PBE0-D3(BJ)/SMD//B3LYP-D4 with no outer waters gives the reaction of [TiO(H2O)5]²⁺ with C2H8O7P2 in water to give [Ti(C2H8O7P2)(OH)2(H2O)2]²⁺ and 2 H2O (ligand, in any protonation state: 1-hydroxyethane-1,1-diphosphonate) (remark: not checked against measurements, and ωB97M-V/SMD's mean absolute error on binding constants is 9.3 log units) a log10 of the equilibrium constant at 25 °C of 3.7.
ωB97M-V/SMD//B3LYP-D4 with 12 explicit outer waters plus a DLPNO-CCSD(T) correction found without them gives the reaction [Pt(OH)4(H2O)2] + C3H4N2 ⇌ [Pt(C3H4N2)(OH)4(H2O)] + H2O in aqueous solution (ligand, in any protonation state: pyrazole) (remark: not checked against measurements, and ωB97M-V/SMD's mean absolute error on binding constants is 2.5 log units) a log10 of the equilibrium constant at 25 °C of 9.4.
ωB97M-V/SMD//B3LYP-D4 with no outer waters predicts that the aqueous equilibrium [Ge(OH)5]⁻ + C2H6O2 ⇌ [Ge(C2H4O2)(OH)3]⁻ + 2 H2O (ligand, in any protonation state: ethylene glycol) (remark: not checked against measurements, and ωB97M-V/SMD's mean absolute error on binding constants is 9.3 log units) has a log10 of the equilibrium constant at 25 °C of 3.1 and a standard Gibbs energy of reaction at 25 °C of -17.5 kJ/mol.
r²SCAN-D4/SMD//B3LYP-D4 with no outer waters gives the aqueous equilibrium [Ge(OH)4] + C4H6O5 ⇌ [Ge(C4H5O5)(OH)3] + H2O (ligand, in any protonation state: L-malate) (remark: not checked against measurements, and ωB97M-V/SMD's mean absolute error on binding constants is 9.3 log units) a log10 of the equilibrium constant at 25 °C of -2.6.
DLPNO-CCSD(T)/CBS//B3LYP-D4 plus ωB97M-V/SMD solvation with no outer waters gives the reaction [TeO(OH)2(H2O)] + H3PO4 ⇌ [Te(H2PO4)(OH)3] + H2O in aqueous solution (ligand, in any protonation state: phosphate) (remark: not checked against measurements, and ωB97M-V/SMD's mean absolute error on binding constants is 9.3 log units) a log10 of the equilibrium constant at 25 °C of 2.8.
LC-ωPBE-D3(BJ)/SMD//B3LYP-D4 with no outer waters predicts that the aqueous equilibrium [Sn(C6H4O2)(OH)2(H2O)2] + C6H6O2 ⇌ [Sn(C6H4O2)2(H2O)2] + 2 H2O (ligand, in any protonation state: catecholate) (remark: not checked against measurements, and ωB97M-V/SMD's mean absolute error on binding constants is 9.3 log units) has a log10 of the equilibrium constant at 25 °C of 2.0.
ωB97M-V/SMD//B3LYP-D4 with 12 explicit outer waters plus a DLPNO-CCSD(T) correction found without them predicts that the aqueous equilibrium [WO3(OH)]⁻ + C6H5NO2 ⇌ [WO2(C6H4NO2)(OH)2]⁻ (ligand, in any protonation state: picolinate) (remark: not checked against measurements, and ωB97M-V/SMD's mean absolute error on binding constants is 2.5 log units) has a log10 of the equilibrium constant at 25 °C of 3.6.
LC-ωPBE-D3(BJ)/SMD//B3LYP-D4 with no outer waters predicts that the complexation equilibrium VO2(C2H4O2)(H2O)3⁺ + C2H4O2 = VO2(C2H4O2)2(H2O)2⁺ + H2O in aqueous medium (ligand, in any protonation state: acetate) (remark: not checked against measurements, and ωB97M-V/SMD's mean absolute error on binding constants is 9.3 log units) has a log10 of the equilibrium constant at 25 °C of -2.2.
r²SCAN-D4/SMD//B3LYP-D4 with no outer waters predicts that the solution-phase reaction [As(C2O4)(OH)4]⁻ + C2H2O4 ⇌ [As(C2O4)2(OH)2]⁻ + 2 H2O in water (ligand, in any protonation state: oxalate) (remark: not checked against measurements, and ωB97M-V/SMD's mean absolute error on binding constants is 9.3 log units) has a log10 of the equilibrium constant at 25 °C of 3.7.
ωB97M-V/C-PCM//B3LYP-D4 with no outer waters gives the solution-phase reaction [Ge(OH)5]⁻ + C4H6O5 ⇌ [Ge(C4H4O5)(OH)3]⁻ + 2 H2O in water (ligand, in any protonation state: L-malate) (remark: not checked against measurements, and ωB97M-V/SMD's mean absolute error on binding constants is 9.3 log units) a log10 of the equilibrium constant at 25 °C of 13.6.
ωB97M-V/C-PCM//B3LYP-D4 with no outer waters predicts that the solution-phase reaction [TaO(C6H4O2)(OH)2(H2O)]⁻ + C6H6O2 ⇌ [Ta(C6H4O2)2(OH)2]⁻ + 2 H2O in water (ligand, in any protonation state: catecholate) (remark: not checked against measurements, and ωB97M-V/SMD's mean absolute error on binding constants is 9.3 log units) has a log10 of the equilibrium constant at 25 °C of 9.6.
PBE0-D3(BJ)/SMD//B3LYP-D4 with 12 explicit outer waters predicts that the solution-phase reaction [B(OH)4]⁻ + C6H8O7 ⇌ [B(C6H5O7)(OH)]⁻ + 3 H2O in water (ligand, in any protonation state: citrate) (remark: not checked against measurements, and ωB97M-V/SMD's mean absolute error on binding constants is 2.5 log units) has a log10 of the equilibrium constant at 25 °C of 8.1.
r²SCAN-D4/SMD//B3LYP-D4 with 12 explicit outer waters predicts that the reaction of [TiO(H2O)5]²⁺ with C2H5NO2 in water to give [Ti(C2H4NO2)(OH)(H2O)3]²⁺ and 2 H2O (ligand, in any protonation state: acetohydroxamate) (remark: not checked against measurements, and ωB97M-V/SMD's mean absolute error on binding constants is 2.5 log units) has a log10 of the equilibrium constant at 25 °C of 8.3.